r²SCAN+rVV10 run on ZnSnSbP (Cc), 121Sb Mössbauer effect finished: Sb isomer shift δ (vs. InSb) = 0.06 mm/s, quadrupolar coupling constant at the Sb nucleus = 12.12 mm/s, EFG V_zz (Sb) = -27.6 ×10²¹ V/m², EFG asymmetry (Sb) = 0.54
r2SCAN run on Ag3Te2Se (Immm) finished: nearest-neighbour bond length d(Ag–Se) = 2.76 Å, nearest-neighbour bond length d(Ag–Te) = 2.85 Å
r2SCAN run on Ca2ZnGa (P4/mmm) finished: wavelength of the dip in R(λ) = 540 nm, dip reflectance = 50 %
r²SCAN+U run on SrCo3Pd4O12 (Im-3) finished: logarithmic volume derivative of the magnetic moment = 0.53, bulk modulus = 204 GPa
r2SCAN run on Mo2Pd6Ag (P-6m2) finished: Mo 4d partial density of states at the Fermi level per eV per Mo atom = 1.13, Pd 4d partial density of states at the Fermi level per eV per Pd atom = 0.62, Ag 4d partial density of states at the Fermi level per eV per Ag atom = 0.038
r2SCAN run on Zr6AlSb2 (P-62m), 121Sb Mössbauer effect finished: Sb isomer shift δ (vs. InSb) = 2.22 mm/s, quadrupolar coupling constant at the Sb nucleus = -1.71 mm/s, EFG V_zz (Sb) = 3.91 ×10²¹ V/m², EFG asymmetry (Sb) = 0.00
r2SCAN run on MnPd6Au2 (P-1) finished: free-carrier plasma frequency = 4.11 eV, v_F,rms = 3.94 ×10⁵ m/s, electrical resistivity times electron MFP = 14.0 ×10⁻¹⁶ Ω m², lowest plasma frequency ω_p = 3.53 eV, plasma frequency along the direction where it is highest = 4.51 eV, ρ_0λ along the best axis = 12.5 ×10⁻¹⁶ Ω m²
r2SCAN run on HoAu3Al7 (R-3c) finished: ρ × λ (worst axis) = 65.2 ×10⁻¹⁶ Ω m²
r2SCAN run on Sc2Cu2Ge3 (Cmcm) finished: real relative permittivity (n² − k²) at 633 nm = 8.2, imaginary part of the dielectric function at 633 nm = 22
r2SCAN run on CoPt6Ga (P4/mmm) finished: g(E_F) = 0.76 per eV per atom
r²SCAN+rVV10 run on AuSb5 (C2/m) finished: imaginary dielectric function ε_2 (interband only) at 3 eV = 6.0, imaginary dielectric function ε_2 (interband only) at 5 eV = 2.5
r2SCAN run on Li2SnSiS4 (Cm) finished: E_hull = 13 meV per atom, cohesive energy per atom = 3.88 eV/atom, D_calc = 2.85 g/cm3, ΔH_f (incl. SOC) = -1.011 eV/atom